First-principles data

CaTe2O5 (P21/c) / r²SCAN / rms displacement at 298 K (Ca, a): 0.120 Å / rms displacement at 298 K (Ca, b): 0.105 Å / rms displacement at 298 K (Ca, c): 0.095 Å / rms displacement at 298 K (Te, a): 0.101 Å / rms displacement at 298 K (Te, b): 0.106 Å / rms displacement at 298 K (Te, c): 0.101 Å
YAsSe (Pnma) / r²SCAN / rms displacement at 298 K (Se, a): 0.081 Å / rms displacement at 298 K (Se, b): 0.074 Å / rms displacement at 298 K (Se, c): 0.075 Å
CaSnI4 (C2/m) / r2SCAN+rVV10 / rms displacement at 298 K (I, a): 0.152 Å / rms displacement at 298 K (I, b): 0.149 Å / rms displacement at 298 K (I, c): 0.160 Å
Bi2O2(SeO4) (Ccce) / r²SCAN / rms displacement at 298 K (Bi, a): 0.093 Å / rms displacement at 298 K (Bi, b): 0.082 Å / rms displacement at 298 K (Bi, c): 0.093 Å / rms displacement at 298 K (Se, a): 0.085 Å / rms displacement at 298 K (Se, b): 0.065 Å / rms displacement at 298 K (Se, c): 0.083 Å
La2Te4SeS (Amm2) / r2SCAN+rVV10 / rms displacement at 298 K (Se, a): 0.086 Å / rms displacement at 298 K (Se, b): 0.086 Å / rms displacement at 298 K (Se, c): 0.093 Å / rms displacement at 298 K (S, a): 0.100 Å / rms displacement at 298 K (S, b): 0.099 Å / rms displacement at 298 K (S, c): 0.094 Å
K2IrCl5·H2O (Pnma) / r²SCAN / rms displacement at 298 K (Cl, a): 0.171 Å / rms displacement at 298 K (Cl, b): 0.161 Å / rms displacement at 298 K (Cl, c): 0.160 Å
Cd3SeS2 (Fdd2) / r2SCAN+rVV10 / rms displacement at 298 K (Cd, a): 0.146 Å / rms displacement at 298 K (Cd, b): 0.140 Å / rms displacement at 298 K (Cd, c): 0.142 Å / rms displacement at 298 K (Se, a): 0.133 Å / rms displacement at 298 K (Se, b): 0.126 Å / rms displacement at 298 K (Se, c): 0.127 Å
YAl7N8 (Cm) / r²SCAN / rms displacement at 298 K (N, a): 0.065 Å / rms displacement at 298 K (N, b): 0.063 Å / rms displacement at 298 K (N, c): 0.064 Å
Nd4Cu2O7 (C2/m) / r²SCAN / rms displacement at 298 K (O, a): 0.094 Å / rms displacement at 298 K (O, b): 0.087 Å / rms displacement at 298 K (O, c): 0.092 Å
Cs2HgSe2 (Pbam) / r2SCAN+rVV10 / rms displacement at 298 K (Cs, a): 0.186 Å / rms displacement at 298 K (Cs, b): 0.165 Å / rms displacement at 298 K (Cs, c): 0.174 Å / rms displacement at 298 K (Hg, a): 0.169 Å / rms displacement at 298 K (Hg, b): 0.181 Å / rms displacement at 298 K (Hg, c): 0.176 Å
Sc4N2S3 (C2/m) / r²SCAN / rms displacement at 298 K (Sc, a): 0.074 Å / rms displacement at 298 K (Sc, b): 0.069 Å / rms displacement at 298 K (Sc, c): 0.073 Å / rms displacement at 298 K (N, a): 0.082 Å / rms displacement at 298 K (N, b): 0.073 Å / rms displacement at 298 K (N, c): 0.077 Å
HgIn4Te3 (P2/c) / r2SCAN+rVV10 / rms displacement at 298 K (Te, a): 0.131 Å / rms displacement at 298 K (Te, b): 0.130 Å / rms displacement at 298 K (Te, c): 0.127 Å